First-principles data

GGA-PBE predicts that the ferroelectric lithium metatantalate(11-20) surface (5.2 Å film) has a surface energy per unit area of 0.93 J/m2.